Crystal, Space group, Theory, Remark, Volume [Å³/atom]
NSiY3, Pm-3m, r²SCAN, doubtful: two programs disagree under PBEsol, 20.7
Co2Ge2Y, I4/mmm, GGA-PBEsol, -, 15.2